1. low-cristobalite SiO2(101) with 4.9 F per nm², ligand transfer F* + CH3OH → OCH3* + HF, which hands OCH3 to a top Si atom (originally bonded to 3 O and 1 F), 1.63 nm² surface cell: RPBE//r²SCAN+rVV10 (remark: r2SCAN+rVV10 missed its lab check on barriers) reaction barrier with respect to the adsorbed reactant 1.34 eV, transition-state energy relative to the separated reactants 1.44 eV, Ea,rev (from the adsorbed products) 1.04 eV, overall activation barrier including product desorption (maximum energy increase from any state to a subsequent one) 1.44 eV